Simulation summary

## Nb2CN [Imm2], (100) face, film thickness 9.0 Å
r²SCAN results
remark: doubtful: it includes the strain energy of another functional's geometry
E_surf: 2.83 J m-2